* electron-impact dissociative attachment of C₂F₅I gas forming CF₂ICF₂ and F⁻, parent molecule: pentafluoroiodoethane: PBE0-D3(BJ)//ωB97X-D3(BJ) (remark: not checked against measurements) thermochemical threshold energy at 0 K 1.82 eV
* electron-impact dissociative attachment of NOI gas forming NO and I⁻: ωB97M-V//ωB97X-D3(BJ) (remark: not checked against measurements) thermochemical threshold energy at 0 K -2.50 eV
* substrate-free 1L black phosphorus (phosphorene) with one adsorbed Ti atom: DFT-HSE06 (remark: the same atoms are lower as another defect; such values missed their lab check) transition level above valence band (+1/0) 0.74 eV, transition level below conduction band (+1/0) 0.85 eV, transition level relative to the vacuum level (+1/0) -4.72 eV
* AlRh (space group Pm3̄m), Fe substituting for Al at the (110) antiphase boundary, shift vector 1/2[11̄1], laterally offset from the ideal fault structure: DFT-r2SCAN Bader charge of Fe (on the site nearest the fault plane) 0.64 e, distance from Fe to its nearest atom (on the site nearest the fault plane) 2.541 Å, Bader charge of Fe (far from the fault) 0.70 e, distance from Fe to its nearest atom (far from the fault) 2.591 Å, relaxation volume (far from the fault) 0.2 Å³
* conversion of MoNCl* and H* to MoN* and HCl* on the mixed Mo–N termination of β-Mo₂N(001): harmonic transition-state theory on r2SCAN+rVV10//rev-vdW-DF2 (remark: the same calculation in rev-vdW-DF2 missed its lab check on barriers; probably too high; only an estimate, as no saddle converged) log10 of the forward rate constant in s⁻¹ (200 °C, per site at unit coverages) -32.3, log10 of the forward rate constant in s⁻¹ (300 °C, per site at unit coverages) -24.2, log10 of the forward rate constant in s⁻¹ (400 °C, per site at unit coverages) -18.5, log10 of the backward rate constant in s⁻¹ (300 °C, per site at unit coverages) -0.6
* fragmentation of adsorbed COOH into CO and OH adspecies on Al-terminated Al₃Ti(110): harmonic transition-state theory on RPBE//rev-vdW-DF2 log10 of the forward rate constant in s⁻¹ (200 °C) 7.1, log10 of the forward rate constant in s⁻¹ (300 °C) 8.1, log10 of the forward rate constant in s⁻¹ (400 °C) 8.8, log10 of the backward rate constant in s⁻¹ (300 °C, per site at unit coverages) -2.5
* dried amorphous SiO2, with strained, exposed Si and 1.4 free OH per nm², reaction O-H* + SiHCl3 → O-SiHCl2* + HCl, 1.45 nm² cell: HSE06-D3(BJ)//r2SCAN+rVV10 (remark: r2SCAN+rVV10 missed its lab check on barriers; a higher saddle may lie on the way; one patch of a glass that a learned potential made; the slab has a lower form) activation barrier (from the adsorbed state) 0.94 eV, transition-state energy (relative to the separated reactants) 0.22 eV
* CCHC(C)O* → CCC(C)O* + H* on Mo(321): r2SCAN+rVV10//rev-vdW-DF2 (remark: the same calculation in rev-vdW-DF2 missed its lab check) activation barrier from the adsorbed reactant 0.91 eV
* borophosphosilicate glass (BPSG) with 3 B and 2 P atoms per 14 Si atoms (Si₂₈B₆P₄O₇₅ cell), one N2 molecule, one simulation cell's bottleneck, Si9B2O11 ring, centered 1.99 Å from the closest atom of the pristine glass, closest contact N···B = 2.56 Å: transition-state theory on r2SCAN+rVV10 (remark: not checked against measurements; the glass is a bond-switching model; uncertain by an order of magnitude or more; a real film may be far more permeable) log10 of the permeability in mol/(m s Pa) (that cell's, dilute gas, 25 °C) -31.4, log10 of the permeability in mol/(m s Pa) (that cell's, dilute gas, 200 °C) -25.3, log10 of the permeability in mol/(m s Pa) (that cell's, dilute gas, 400 °C) -22.1, log10 of the permeability in mol/(m s Pa) (that cell's, dilute gas, 900 °C) -18.8
* gaseous OsBr3, name: osmium tribromide: ωB97X-D3(BJ) harmonic wavenumber (mode 1 of 6 in ascending order) 34 cm-1, harmonic wavenumber (mode 2 of 6 in ascending order) 67 cm-1, harmonic wavenumber (mode 3 of 6 in ascending order) 67 cm-1, harmonic wavenumber (mode 4 of 6 in ascending order) 255 cm-1, harmonic wavenumber (mode 5 of 6 in ascending order) 303 cm-1, harmonic wavenumber (mode 6 of 6 in ascending order) 307 cm-1
* InGaZnO₄ in a low-density amorphous state at 4.75 g/cm³, O atom (bonded to 1 In, 1 Ga and 1 Zn; to 2 In, 1 Ga and 1 Zn without the defect; 3.40 Å from the defect) at an O vacancy (charge +2; the missing O was bonded to 3 In; nearest metals In at 2.4 Å, In at 2.6 Å, In at 2.9 Å, Zn at 3.1 Å and In at 4.0 Å): DFT-r2SCAN (remark: such values missed their lab check; a learned potential made the glass) quadrupole coupling C_Q of ¹⁷O -3.57 MHz, field-gradient asymmetry η 0.81
* the aqueous half-reaction [RuO(H2O)5]²⁺ + H⁺ + e⁻ ⇌ [Ru(OH)(H2O)5]²⁺: PBE0-D3(BJ)/SMD//B3LYP-D4 with no outer waters (remark: the same calculation in ωB97M-V/SMD missed its lab check; the method's mean absolute error on like measurements is 0.38 V) standard reduction potential vs SHE 1.04 V
* parallel-stacked bilayer PtS₂ (AbC AbC), stacking notation starts at the bottom, capitals mark anions: rev-vdW-DF2 with spin-orbit coupling (remark: not checked against measurements) valence band maximum relative to the vacuum above (at 0.23 of the way from Γ to K) -5.840 eV, share of the valence band maximum on layer 1 from the bottom 50 %, share of the valence band maximum on layer 2 from the bottom 50 %, conduction band minimum relative to the vacuum above (at 0.54 of the way from Γ to M) -4.968 eV, share of the conduction band minimum on layer 1 from the bottom 50 %, share of the conduction band minimum on layer 2 from the bottom 50 %
* SiBr₂I(ads) → SiBr₂(ads) + I(ads) on Si-terminated tetragonal MoSi₂(112): RPBE//rev-vdW-DF2 (remark: the saddle is mainly another motion than the bond's breaking) activation barrier from the adsorbed reactant 0.36 eV
* gas-phase dissociation CH2FCH=CH2 → C2H3 + CH2F, parent molecule: 3-fluoropropene: CCSD(T)//ωB97X-D3(BJ) (remark: not checked against measurements) bond dissociation energy at 0 K 4.31 eV
* gas-phase dissociation Si(OMe)2(OiPr) → Si(OMe)(OiPr) + OCH3: r2SCAN-D4//ωB97X-D3(BJ) (remark: not checked against measurements) bond dissociation energy at 0 K 2.89 eV
* Zn-Nb co-doped wurtzite GaN with 25% Zn and 12.5% Nb on the cation sites, σ = 0, single SQS configuration, Ga₃₀Zn₁₂Nb₆N₄₈: DFT-r2SCAN (remark: not checked against measurements) static permittivity perpendicular to c (at fixed strain) 11.71, static permittivity along c (at fixed strain) 14.03
* otherwise H-covered 4H-SiC(000-1) with bilayer steps, reaction C3H8(g) → CH(CH3)2* + H* (dissociative adsorption; CH(CH3)2 goes to the Si atom and H to the C atom) at an atom of a step's edge and a top atom bonded to it (bare Si and bare C), 2.62 nm² cell: RPBE//r2SCAN+rVV10 (remark: not checked against measurements) adsorption energy before reaction (negative if bound) 0.24 eV, reaction energy (from the separated reactants to the product) -1.13 eV
* Ge(100) (2×1) reconstructed surface with every dimer atom capped by one H, SiH4 adsorbed, lateral cell area: 1.28 nm²: HSE06-D3(BJ)//r2SCAN+rVV10 (remark: not checked against measurements) molecular adsorption energy (negative if bound) -0.32 eV
* gas-phase dissociation YMe2(OH)⁺ → YMe(OH) + CH3⁺: ωB97M-V//ωB97X-D3(BJ) (remark: not checked against measurements) dissociation energy at 0 K 4.83 eV
* isolated rhenium adatom at an A step on Re(0001): transition-state theory on r2SCAN+rVV10 (remark: this method missed its lab check on barriers; the prefactor is assumed, and may be tenfold off) rate per path of descending the step by exchange (25 °C) 0.24 s⁻¹, rate per path of descending the step by exchange (100 °C) 100 s⁻¹, rate per path of descending the step by exchange (250 °C) 100000 s⁻¹, rate per path of descending the step by exchange (400 °C) 4.7e+06 s⁻¹
* the aqueous cleavage of the Si-N bond of Si(OH)2-NH in the ring Si(OH)2NH(SiH2NH)3 (a cluster model of silicon nitride) by HF, 3 further explicit waters, etchant at 1 mol/L, associative path: ωB97M-V/SMD//B3LYP-D4 (remark: this method missed its lab check; the change with temperature is unreliable; ωB97M-V's Si-N barriers are far below those from measured etch rates) Gibbs energy barrier at 80 °C (largest rise from the reactants or any minimum reached first) 54.7 kJ/mol, log10 of the Eyring rate per bond in s⁻¹ (80 °C, 1 mol/L of etchant) 4.8
* gas-phase conversion of MoCl₅ to Mo(CH₃O)Cl₄ via protonolysis by CH₃OH with release of HCl: PW6B95-D3(BJ)//ωB97X-D3(BJ) (remark: the same calculation in ωB97M-V missed its lab check on transition metals' reaction enthalpies) reaction enthalpy at 298 K -37.9 kJ/mol
* BF3 adsorbed on Si(111), with one CH3 on each top Si atom, coverage 0.87 per nm², intact: r2SCAN+rVV10 (remark: not checked against measurements; at best metastable, as a reacted form is lower in r2SCAN+rVV10) adsorption energy (negative if bound) -0.22 eV